We ran derived from VASP (r2SCAN) and from the RPA on formation and cohesion (on r2SCAN's orbitals) on Cu1 P2 Si1 (space group I-42d) and found that its RPA–DFT formation energy discrepancy is 0.07 eV/atom.
When Al2 Ca1 Pt1 (space group Cmcm) is calculated with derived from our DFT code (r2SCAN) and from the RPA on formation and cohesion (on r2SCAN's orbitals), the RPA–DFT formation energy discrepancy is 0.07 eV/atom.